DFT results

C8H24O12Si8 [R-3] by r2SCAN+rVV10 → density-of-states mass of conduction electrons 0.57 m₀, conduction band effective density of states N_c at 300 K 1.1e+19 cm^-3, E_CB2 − E_CB1 1.55 eV, m_h* (DOS) 15 m₀, valence band effective density of states N_v at 300 K 1.5e+21 cm^-3, energy separation ΔE to the next valence band 0.43 eV
orthorhombic CH5N3 [P212121] by r2SCAN+rVV10 → density-of-states mass of conduction electrons 1.1 m₀, conduction band effective density of states N_c at 300 K 2.8e+19 cm^-3, E_CB2 − E_CB1 0.03 eV, effective mass of a hole (m*_h) 4.8 m₀, m_h* (DOS) 6.4 m₀, valence band effective density of states N_v at 300 K 4.1e+20 cm^-3
triclinic C15H13N5O [P-1] by r2SCAN+rVV10 → density-of-states mass of conduction electrons 10 m₀, conduction band effective density of states N_c at 300 K 8.2e+20 cm^-3, E_CB2 − E_CB1 0.02 eV, effective mass of a hole (m*_h) 20 m₀, m_h* (DOS) 11 m₀, valence band effective density of states N_v at 300 K 8.6e+20 cm^-3
rhombohedral Sr3N2 [R-3c] by DFT-r2SCAN → density-of-states mass of conduction electrons 0.25 m₀, conduction band effective density of states N_c at 300 K 3.2e+18 cm^-3, E_CB2 − E_CB1 2.10 eV, effective mass of a hole (m*_h) 2.6 m₀, m_h* (DOS) 7.8 m₀, valence band effective density of states N_v at 300 K 5.4e+20 cm^-3
Ca3TeO4Br2 [Amm2] by DFT-r2SCAN → density-of-states mass of conduction electrons 1.1 m₀, conduction band effective density of states N_c at 300 K 3e+19 cm^-3, E_CB2 − E_CB1 0.33 eV, effective mass of a hole (m*_h) 3.5 m₀, m_h* (DOS) 5.0 m₀, valence band effective density of states N_v at 300 K 2.8e+20 cm^-3
triclinic Ag2CuCdBr6 [P1] by r2SCAN+rVV10 → density-of-states mass of conduction electrons 7.0 m₀, conduction band effective density of states N_c at 300 K 4.7e+20 cm^-3, energy offset of the next same-spin conduction band 1.70 eV, effective mass of a hole (m*_h) 4.3 m₀, m_h* (DOS) 6.9 m₀, valence band effective density of states N_v at 300 K 4.5e+20 cm^-3
monoclinic Li4CoPdO6 [C2] by r2SCAN+U → density-of-states mass of conduction electrons 12 m₀, conduction band effective density of states N_c at 300 K 1.1e+21 cm^-3, energy offset of the next same-spin conduction band 0.12 eV, effective mass of a hole (m*_h) 3.2 m₀, m_h* (DOS) 3.1 m₀, valence band effective density of states N_v at 300 K 1.3e+20 cm^-3
triclinic Cu2CoF8 [P-1] by r2SCAN+U+rVV10 → density-of-states mass of conduction electrons 15 m₀, conduction band effective density of states N_c at 300 K 1.5e+21 cm^-3, energy offset of the next same-spin conduction band 0.42 eV, effective mass of a hole (m*_h) 17 m₀, m_h* (DOS) 16 m₀, valence band effective density of states N_v at 300 K 1.6e+21 cm^-3
tetragonal Cs2NbCl4F2 [I4/mmm] by r2SCAN+rVV10 → density-of-states mass of conduction electrons 11 m₀, conduction band effective density of states N_c at 300 K 9.5e+20 cm^-3, energy offset of the next same-spin conduction band 0.00 eV, effective mass of a hole (m*_h) 32 m₀, m_h* (DOS) 11 m₀, valence band effective density of states N_v at 300 K 8.9e+20 cm^-3
trigonal BaMnPoO6 [P312] by DFT-r2SCAN → density-of-states mass of conduction electrons 1.2 m₀, conduction band effective density of states N_c at 300 K 3.1e+19 cm^-3, energy offset of the next same-spin conduction band 0.61 eV, effective mass of a hole (m*_h) 20 m₀, m_h* (DOS) 17 m₀, valence band effective density of states N_v at 300 K 1.7e+21 cm^-3
NbBr3F6 [P-1] by r2SCAN+rVV10 → density-of-states mass of conduction electrons 4.3 m₀, conduction band effective density of states N_c at 300 K 2.3e+20 cm^-3, E_CB2 − E_CB1 0.01 eV, effective mass of a hole (m*_h) 5.8 m₀, m_h* (DOS) 5.2 m₀, valence band effective density of states N_v at 300 K 3e+20 cm^-3
triclinic C28H40O2 [P-1] by r2SCAN+rVV10 → density-of-states mass of conduction electrons 8.2 m₀, conduction band effective density of states N_c at 300 K 5.9e+20 cm^-3, E_CB2 − E_CB1 2.49 eV, effective mass of a hole (m*_h) 16 m₀, m_h* (DOS) 12 m₀, valence band effective density of states N_v at 300 K 1.1e+21 cm^-3
monoclinic Ca5Si2N6 [C2/c] by DFT-r2SCAN → density-of-states mass of conduction electrons 0.50 m₀, conduction band effective density of states N_c at 300 K 8.9e+18 cm^-3, E_CB2 − E_CB1 0.39 eV, effective mass of a hole (m*_h) 1.3 m₀, m_h* (DOS) 1.9 m₀, valence band effective density of states N_v at 300 K 6.5e+19 cm^-3
monoclinic Cu2Ga2TeS3 [C2] by DFT-r2SCAN → density-of-states mass of conduction electrons 0.16 m₀, conduction band effective density of states N_c at 300 K 1.6e+18 cm^-3, E_CB2 − E_CB1 1.25 eV, effective mass of a hole (m*_h) 0.66 m₀, m_h* (DOS) 0.81 m₀, valence band effective density of states N_v at 300 K 1.8e+19 cm^-3
monoclinic Rb3Y2US6 [C2/m] by r2SCAN+rVV10 → density-of-states mass of conduction electrons 0.72 m₀, conduction band effective density of states N_c at 300 K 1.5e+19 cm^-3, energy offset of the next same-spin conduction band 0.47 eV, energy separation to the opposite-spin conduction band minimum 0.16 eV, effective mass of a hole (m*_h) 8.6 m₀, m_h* (DOS) 6.7 m₀
AcMn3Ga4O12 [Im-3] by r2SCAN+U → density-of-states mass of conduction electrons 10 m₀, conduction band effective density of states N_c at 300 K 8.5e+20 cm^-3, energy offset of the next same-spin conduction band 0.00 eV, effective mass of a hole (m*_h) 4.1 m₀, m_h* (DOS) 12 m₀, valence band effective density of states N_v at 300 K 1.1e+21 cm^-3
cubic CaMn3Sn4O12 [Im-3] by r2SCAN+U → density-of-states mass of conduction electrons 0.30 m₀, conduction band effective density of states N_c at 300 K 4.1e+18 cm^-3, energy offset of the next same-spin conduction band 2.71 eV, effective mass of a hole (m*_h) 13 m₀, m_h* (DOS) 19 m₀, valence band effective density of states N_v at 300 K 2.1e+21 cm^-3
Cs2YPu3O12 [C2/m] by DFT-r2SCAN → density-of-states mass of conduction electrons 3.6 m₀, conduction band effective density of states N_c at 300 K 1.7e+20 cm^-3, energy offset of the next same-spin conduction band 0.06 eV, energy separation to the opposite-spin conduction band minimum 0.44 eV, effective mass of a hole (m*_h) 6.6 m₀, m_h* (DOS) 5.5 m₀
orthorhombic K2NaAlP2 [Ibam] by r2SCAN+rVV10 → density-of-states mass of conduction electrons 0.97 m₀, conduction band effective density of states N_c at 300 K 2.4e+19 cm^-3, E_CB2 − E_CB1 0.39 eV, effective mass of a hole (m*_h) 2.0 m₀, m_h* (DOS) 4.5 m₀, valence band effective density of states N_v at 300 K 2.4e+20 cm^-3
trigonal Tl3ZnMn2F9 [P-3m1] by r2SCAN+U → density-of-states mass of conduction electrons 1.1 m₀, conduction band effective density of states N_c at 300 K 3e+19 cm^-3, energy offset of the next same-spin conduction band 0.98 eV, effective mass of a hole (m*_h) 21 m₀, m_h* (DOS) 31 m₀, valence band effective density of states N_v at 300 K 4.4e+21 cm^-3
Ca2Sb2O7 [Fd-3m] by DFT-r2SCAN → density-of-states mass of conduction electrons 0.29 m₀, conduction band effective density of states N_c at 300 K 3.9e+18 cm^-3, E_CB2 − E_CB1 4.13 eV, effective mass of a hole (m*_h) 3.3 m₀, m_h* (DOS) 6.9 m₀, valence band effective density of states N_v at 300 K 4.6e+20 cm^-3
BaWN3 [P1] by DFT-r2SCAN → density-of-states mass of conduction electrons 3.3 m₀, conduction band effective density of states N_c at 300 K 1.5e+20 cm^-3, E_CB2 − E_CB1 1.12 eV, effective mass of a hole (m*_h) 1.3 m₀, m_h* (DOS) 2.3 m₀, valence band effective density of states N_v at 300 K 8.8e+19 cm^-3
huntite-type TbFe3(BO3)4 by r2SCAN+U → density-of-states mass of conduction electrons 20 m₀, conduction band effective density of states N_c at 300 K 2.3e+21 cm^-3, energy offset of the next same-spin conduction band 0.00 eV, effective mass of a hole (m*_h) 3.6 m₀, m_h* (DOS) 3.6 m₀, valence band effective density of states N_v at 300 K 1.7e+20 cm^-3
cubic Ag3NbS4 [P-43m] by r2SCAN+rVV10 → density-of-states mass of conduction electrons 3.1 m₀, conduction band effective density of states N_c at 300 K 1.3e+20 cm^-3, E_CB2 − E_CB1 0.31 eV, effective mass of a hole (m*_h) 0.83 m₀, m_h* (DOS) 2.1 m₀, valence band effective density of states N_v at 300 K 7.9e+19 cm^-3
tetragonal Na3MoO4Cl [P4/nmm] by DFT-r2SCAN → density-of-states mass of conduction electrons 2.9 m₀, conduction band effective density of states N_c at 300 K 1.2e+20 cm^-3, E_CB2 − E_CB1 0.08 eV, effective mass of a hole (m*_h) 18 m₀, m_h* (DOS) 27 m₀, valence band effective density of states N_v at 300 K 3.6e+21 cm^-3
monoclinic Sr4ScMoO8 [P2/m] by r2SCAN+U → density-of-states mass of conduction electrons 1.5 m₀, conduction band effective density of states N_c at 300 K 4.4e+19 cm^-3, energy offset of the next same-spin conduction band 0.39 eV, m_h* (DOS) 20 m₀, valence band effective density of states N_v at 300 K 2.2e+21 cm^-3, separation of the two highest valence bands in the VBM spin channel 1.37 eV
monoclinic Tl2PbHfSe4 [C2/c] by r2SCAN+rVV10 → density-of-states mass of conduction electrons 0.31 m₀, conduction band effective density of states N_c at 300 K 4.3e+18 cm^-3, E_CB2 − E_CB1 0.69 eV, effective mass of a hole (m*_h) 0.32 m₀, m_h* (DOS) 0.34 m₀, valence band effective density of states N_v at 300 K 5e+18 cm^-3
cubic BaSnO3 [Pm-3m] by DFT-r2SCAN → density-of-states mass of conduction electrons 0.20 m₀, conduction band effective density of states N_c at 300 K 2.2e+18 cm^-3, E_CB2 − E_CB1 3.92 eV, effective mass of a hole (m*_h) 1.9 m₀, m_h* (DOS) 6.4 m₀, valence band effective density of states N_v at 300 K 4.1e+20 cm^-3
orthorhombic Tl2VF6 [Immm] by r2SCAN+U → density-of-states mass of conduction electrons 4.7 m₀, conduction band effective density of states N_c at 300 K 2.5e+20 cm^-3, energy offset of the next same-spin conduction band 0.01 eV, energy separation to the opposite-spin conduction band minimum 0.72 eV, effective mass of a hole (m*_h) 8.5 m₀, m_h* (DOS) 12 m₀
monoclinic Ga2HfCl4F2 [C2/m] by r2SCAN+rVV10 → density-of-states mass of conduction electrons 2.1 m₀, conduction band effective density of states N_c at 300 K 7.4e+19 cm^-3, E_CB2 − E_CB1 0.63 eV, effective mass of a hole (m*_h) 1.9 m₀, m_h* (DOS) 5.1 m₀, valence band effective density of states N_v at 300 K 2.9e+20 cm^-3
monoclinic Ca2OsN4 [P21] by DFT-r2SCAN → density-of-states mass of conduction electrons 1.0 m₀, conduction band effective density of states N_c at 300 K 2.5e+19 cm^-3, E_CB2 − E_CB1 0.74 eV, effective mass of a hole (m*_h) 6.0 m₀, m_h* (DOS) 7.3 m₀, valence band effective density of states N_v at 300 K 5e+20 cm^-3
monoclinic CoSn(PO4)2 [P21/m] by r2SCAN+U → density-of-states mass of conduction electrons 0.64 m₀, conduction band effective density of states N_c at 300 K 1.3e+19 cm^-3, energy offset of the next same-spin conduction band 0.70 eV, effective mass of a hole (m*_h) 10 m₀, m_h* (DOS) 6.7 m₀, valence band effective density of states N_v at 300 K 4.4e+20 cm^-3